Computed values

[HSE06-D3(BJ)//r2SCAN+rVV10] amorphous SiO2 with 4.1 F per nm², etch step (*O)2SiF2 + HF(g) + HF(g) → (*O)SiF3 + *OH + HF(g) (HF breaking the Si-O back bond, with a second HF as the proton's relay), at the Si that starts bonded to F at 1.56, F at 1.58, O at 1.60 and O at 1.61 Å, whose 1.61 Å bond breaks, 1.45 nm² cell (remark: not checked against measurements; one patch of a glass that a learned potential made; one site of one small amorphous model; the surface is metastable, as it has a lower form): overall reaction energy (isolated reactants to isolated products) = -0.31 eV, reaction energy ΔE_r (free reactants to adsorbed products, desorption excluded) = -0.77 eV, desorption energy of the gas-phase product = 0.46 eV
[r2SCAN+rVV10//rev-vdW-DF2] CH3CH2C(O)CHCCHCH adsorbed on the Ir (211) facet (remark: the same calculation in rev-vdW-DF2 missed its lab check): formation energy relative to CH4(g), H2O(g) and H2(g) = 5.59 eV